First-principles data

crystal	space group	system	method	remark	result
rhombohedral Hf2PtSe6	R-3	-	r2SCAN+D3(BJ)	-	electron effective mass 0.66 m_e
rhombohedral Cu5Mg	R32	-	r2SCAN	-	ρ_calc 7.642 g cm⁻³; avg. NN distance rNN 2.551 Å; a-axis lattice constant 4.505 Å; c-axis length 12.69 Å; mean Mg-site bond distance (CN = 12) 2.604 Å
monoclinic ordered K1.5Rb0.5SnAs2	Cm	-	PBEsol	-	V/N 33.9 Å3/atom
orthorhombic AlY2Zn	Imm2	-	HSE06	doubtful: it includes the strain energy of another functional's geometry	formation energy from the elements -0.37 eV atom⁻¹
monoclinic AlIrLi2O4	P2/m	biaxially strained by +2% in the (100) plane	PBEsol	-	ε(0) 22.4
rhombohedral LaPd2Si	R-3m	-	HSE06	-	bulk modulus B 103 GPa
tetragonal Al3MgSr	I-4m2	-	BEEF-vdW	-	V/N 23.6 Å3/atom
orthorhombic AlGaN3Sc	Imm2	+1.5% uniaxial deformation along [010], cell otherwise fixed	HSE06	-	calculated electronic band gap 2.97 eV